At the DFT (r2SCAN) level, LuCu2O4 (space group I41/a) shows a shear modulus of 76 GPa and a Young's modulus of 200 GPa.